We ran r2SCAN+SOC on HfZr3SiC2 [Cmcm] and found that its density of states within about 0.4 eV of the Fermi energy is 0.431 states/eV per atom.

When TaFr₂Cl₆ [Fm-3m] is calculated with r²SCAN, the density of states within about 0.4 eV of the Fermi energy is 0.844 states/eV per atom.